Computed values

HSE06 at r2SCAN's lattice gives the Mg–B complex (Mg_Al–B_Al) in wurtzite AlN (space group P63mc, No. 186) (Cs geometry, charge q = 0) a bond length B-N (the shortest at the defect) of 1.468 Å.
r²SCAN predicts that the Ga–B complex (Ga_i–B_Ga) in alpha-GaN (Cs geometry, charge q = +1) has a bond length B-N (at the defect) of 1.272 Å and a net spin moment of 0 μB.